{"formula": "LiTi3O6", "sg": "R3", "case": "neutral Ti monovacancy (site 3 of 3), calculated in a cell of 40 atoms", "xc": "r2SCAN", "average displacement of first-nearest-neighbor atoms away from the defect site [Å]": 0.170, "maximum host-atom displacement Δr_max [Å]": 0.396}
{"formula": "Cu2Ti3O8", "sg": "C2/m", "case": "neutral Li interstitial, 26-atom cell, from the pure elements", "xc": "r2SCAN+D3(BJ)", "remark": "not the ground state; doubtful: it includes the strain energy of another functional's geometry", "formation energy E_f [eV]": -3.1}
{"formula": "LiSn2BiSe4", "sg": "P2/m", "case": "neutral Bi-on-Sn antisite defect (site 1 of 2), 32-atom simulation cell, with respect to the elemental phases", "xc": "HSE06", "remark": "doubtful: it includes the strain energy of another functional's geometry", "formation energy E_f [eV]": 0.4}
{"formula": "La3ZnIn2", "sg": "P-3m1", "case": "(10-10) slab, film 9.4 angstroms in thickness", "xc": "HSE06", "workfunction [eV]": 3.2}